First-principles data

Task: estimate the DFT (r2SCAN) result for WC-type TaN with Al substituted on Ta sites at the (10-11) twin boundary (0.90 nm² per solute atom) (remark: not checked against measurements).
Answer: energy change on moving the solute from a substitutional site in bulk TaN to the most stable segregation site -1.04 eV